{"compound": "YbAu2", "space_group": "I4/mmm", "method": "r²SCAN+rVV10", "maximum local magnetic moment [μ_B]": 0.32, "saturation magnetic polarisation Js [T]": 0.00, "unsigned degree of spin polarisation at EF [%]": 0.0, "energy gain of the FM state over the most stable alternative spin configuration [meV per magnetic atom]": -6}
{"compound": "SrLaAl6", "space_group": "P4/nmm", "method": "DFT (r2SCAN)", "remark": "the magnetic order is undecided", "maximum local magnetic moment [μ_B]": 0.20, "saturation magnetic polarisation Js [T]": 0.00, "unsigned degree of spin polarisation at EF [%]": 0.0, "energy gain of the FM state over the most stable alternative spin configuration [meV per magnetic atom]": -2}
{"compound": "Sc₃Co₂In₄", "space_group": "P6̄, no. 174", "method": "DFT (r2SCAN)", "remark": "the magnetic order is undecided", "maximum local magnetic moment [μ_B]": 1.09, "saturation magnetic polarisation Js [T]": 0.04, "unsigned degree of spin polarisation at EF [%]": 35, "energy gain of the FM state over the most stable alternative spin configuration [meV per magnetic atom]": -15}
{"compound": "Ba₂MnFeO₆", "space_group": "Amm2, no. 38", "method": "r²SCAN+U", "maximum local magnetic moment [μ_B]": 3.27, "saturation magnetic polarisation Js [T]": 0.00, "energy gain of the FM state over the most stable alternative spin configuration [meV per magnetic atom]": -8}
{"compound": "Pt₂NiAl", "space_group": "I4/mmm, no. 139", "method": "DFT (r2SCAN)", "maximum local magnetic moment [μ_B]": 0.81, "saturation magnetic polarisation Js [T]": 0.00, "unsigned degree of spin polarisation at EF [%]": 0.0, "energy gain of the FM state over the most stable alternative spin configuration [meV per magnetic atom]": -19.4}
{"compound": "L12 La₃In", "method": "r²SCAN+rVV10", "remark": "the magnetic order is undecided", "maximum local magnetic moment [μ_B]": 0.14, "saturation magnetic polarisation Js [T]": 0.06, "unsigned degree of spin polarisation at EF [%]": 15, "energy gain of the FM state over the most stable alternative spin configuration [meV per magnetic atom]": 1}
{"compound": "CmS", "space_group": "Fm3̄m, no. 225", "method": "DFT (r2SCAN)", "maximum local magnetic moment [μ_B]": 6.68, "saturation magnetic polarisation Js [T]": 0.00, "unsigned degree of spin polarisation at EF [%]": 0.0, "energy gain of the FM state over the most stable alternative spin configuration [meV per magnetic atom]": -91}
{"compound": "La₄NiN", "space_group": "Cmc2₁, no. 36", "method": "DFT (r2SCAN)", "maximum local magnetic moment [μ_B]": 0.09, "saturation magnetic polarisation Js [T]": 0.06, "unsigned degree of spin polarisation at EF [%]": 5, "energy gain of the FM state over the most stable alternative spin configuration [meV per magnetic atom]": 26}